Calculated properties

Calculations on CaZrSO6 (space group P312, trigonal) with DFT-r2SCAN yield a calculated minimum direct energy gap of 2.959 eV.

Calculations on RbLa2TlSe4 (rubidium lanthanum thallium selenide) (space group P-6m2, hexagonal) with WC yield a calculated electronic band gap of 2.00 eV.

Calculations on Hf6AlGaN2 (space group Amm2) with SevenNet-0 (machine-learned potential) yield a Voigt–Reuss–Hill shear modulus of 46.21 GPa, a Hill-averaged Young's modulus of 124.6 GPa, a Poisson's ratio (Voigt–Reuss–Hill average) of 0.348, an isotropic aggregate V_P of 4.086 km s⁻¹, a S-wave velocity of the polycrystalline material of 1.974 km s⁻¹ and a θ_D^el of 258.2 K.

Calculations on Ta7W (space group Cmmm) (+2% uniaxial strain along [100], other dimensions held) with OFR2 yield a D(E) averaged from about 0.2 eV below to about 0.2 eV above E_F of 1.258 states/eV per atom.

With DFT-r2SCAN, we obtain for KMg4PAs2 (space group P4/mmm) (at 2 GPa) a harmonic average of the effective mass of holes over crystal directions of 0.605 mₑ.

Calculations on ordered Hf0.25Zr0.75O2 (space group I-42m, tetragonal) with DFT-HSE06 (remark: doubtful: the differences between the cells may be largely numerical noise or rounding) yield a photon energy at which the absorption coefficient reaches 10 μm⁻¹ of 5.909 eV and a k (193 nm) of 0.456.

Calculations on KSmO2 (potassium samarium oxide) (space group R-3m, rhombohedral) with CHGNet 0.3.0 (machine-learned potential) yield a V/N of 17.5 Å^3/atom.

With DFT-HSE06, we obtain for lithium trisilicate (space group Pbcm, orthorhombic) a calculated minimum direct energy gap of 7.245 eV.

Calculations on Ga2Al2BAs5 (space group Cm, monoclinic) (58% unlike-species pairs, Cm ordering) with MACE-MPA-0+D3(BJ) (machine-learned potential) yield a V/N of 20.9 Å^3/atom.

Calculations on Ag2PdSn (space group P3m1) with DFT-r2SCAN yield a formation energy per atom of -0.01 eV atom⁻¹.

With GAM, we obtain for Ta3Hf3GeSi2 (space group P-62m, hexagonal) a calculated electronic band gap of 0.00 eV.

With SG4, we obtain for ytterbium oxysulfide (space group P-3m1, trigonal) (at a pressure of 6 GPa) (remark: doubtful) an electron effective mass m* of 0.63 mₑ.